First-principles data

Q: What does r²SCAN on r²SCAN+rVV10 geometries give for a surface Si atom (bonded to O and 2 Si, and to I of the adsorbate; 1.6 Å below the adsorbate-free surface's top heavy atom) beside reacted SiH2I2 (split into H2ISi (on Ge) and I (on Si)) on Si₀.₅Ge₀.₅(100) with Si–OH and Ge–H on every dimer, alternating sides along the dimer row (coverage = 0.82/nm2) (remark: one random arrangement of the alloy; other products may be lower)?
A: The Bader charge on Si in the ground state is 1.19 e and the Bader charge on core-ionised Si, counting the hole's positive charge is 0.19 e.